{"compound": "GeSi5", "space_group": "R3, no. 146", "system": "V_{Si}× center (site 5 of 6), 48 atoms/cell", "method": "PBEsol", "remark": "doubtful", "total spin moment per cell [Bohr magnetons]": 0.123, "largest atomic spin magnetic moment [Bohr magnetons]": 0.009}
{"compound": "ZrAg2K2S4", "space_group": "C2, no. 5", "system": "V_{Zr}× center, 36 atoms/cell", "method": "revPBE0", "remark": "doubtful", "total spin moment per cell [Bohr magnetons]": 2}
{"compound": "Ba5Cr5O14", "space_group": "P-3m1", "system": "Ta substituting for Cr (site 3 of 3), 1 in 5", "method": "TASK", "remark": "not the ground state", "total spin moment per cell [Bohr magnetons]": 11, "largest atomic spin magnetic moment [Bohr magnetons]": 3.057}
{"compound": "TiSn2Pt2Se10", "space_group": "P3m1", "system": "Nb substituting for Pt (site 1 of 2), 1 in 6", "method": "HISS", "remark": "doubtful", "total spin moment per cell [Bohr magnetons]": 1}
{"compound": "MgZnS2", "space_group": "P3m1", "system": "Au substituting for Mg, 1 in 9", "method": "r2SCAN", "total spin moment per cell [Bohr magnetons]": 0.999, "largest atomic spin magnetic moment [Bohr magnetons]": 0.271}
{"compound": "stannite-type copper cobalt tin selenide", "system": "Zn_{Cu} center, site fraction 1/8", "method": "PBEsol", "remark": "doubtful", "total spin moment per cell [Bohr magnetons]": 0.000, "largest atomic spin magnetic moment [Bohr magnetons]": 1.806}
{"compound": "chalcopyrite CuGaS2", "space_group": "I-42d", "system": "Fe substituting for Ga, 1 in 8", "method": "PBEsol", "remark": "doubtful: the moment doesn't fit the electron count, so bands are partly filled on this k-mesh", "total spin moment per cell [Bohr magnetons]": 4.769, "largest atomic spin magnetic moment [Bohr magnetons]": 3.244}
{"compound": "Sn3Lu5", "space_group": "P63/mcm, no. 193", "system": "Ti_{Lu} center (8-fold site), dopant: Ti, 10%", "method": "vdW-DF-cx", "remark": "doubtful", "total spin moment per cell [Bohr magnetons]": 0.968, "largest atomic spin magnetic moment [Bohr magnetons]": 0.801}
{"compound": "rhombohedral bismuth selenide", "space_group": "R-3m, no. 166", "system": "Ta_{Bi} center, site fraction 1/14", "method": "r2SCAN+rVV10", "remark": "doubtful: the moment doesn't fit the electron count, so bands are partly filled on this k-mesh", "total spin moment per cell [Bohr magnetons]": 1.5, "largest atomic spin magnetic moment [Bohr magnetons]": 0.782}
{"compound": "monoclinic lanthanum tantalate", "system": "C_{O} center (site 3 of 4), dopant: C, 3.12%", "method": "optB88-vdW", "total spin moment per cell [Bohr magnetons]": 2, "largest atomic spin magnetic moment [Bohr magnetons]": 1.125}
{"compound": "CeBaI4", "space_group": "C2/c, no. 15", "system": "Sr_{Ba} center, site fraction 1/4", "method": "HSE06", "total spin moment per cell [Bohr magnetons]": 5, "largest atomic spin magnetic moment [Bohr magnetons]": 1.154}
{"compound": "tellurium trioxide (TeO3)", "space_group": "P6322, no. 182", "system": "Nb_{Te} center, site fraction 1/12", "method": "r2SCAN", "total spin moment per cell [Bohr magnetons]": 1, "largest atomic spin magnetic moment [Bohr magnetons]": 0.097}
{"compound": "CrInS3", "system": "Cl_{S} center (next to 1 Cr and 2 In) in a sheet, site fraction 1/12", "method": "MS0", "total spin moment per cell [Bohr magnetons]": 13, "largest atomic spin magnetic moment [Bohr magnetons]": 3.590}
{"compound": "nickel orthosilicate spinel", "system": "Ti_{Si} center, site fraction 1/4", "method": "r2SCAN+rVV10", "total spin moment per cell [Bohr magnetons]": 16, "largest atomic spin magnetic moment [Bohr magnetons]": 1.643}
{"compound": "ordered Hg0.25Zn0.75O", "space_group": "Pmn21, no. 31", "system": "Au_{Hg} center, site fraction 1/4", "method": "PBEsol", "total spin moment per cell [Bohr magnetons]": 0.926, "largest atomic spin magnetic moment [Bohr magnetons]": 0.227}
{"compound": "K3H2F", "space_group": "Immm, no. 71", "system": "Se_{F} center, site fraction 1/5", "method": "r2SCAN", "total spin moment per cell [Bohr magnetons]": 1, "largest atomic spin magnetic moment [Bohr magnetons]": 0.652}